Simulation summary

CeCuAl3 (I4mm), (112) surface, ending in Al over CeAl2 | r²SCAN | work function: 4.03 eV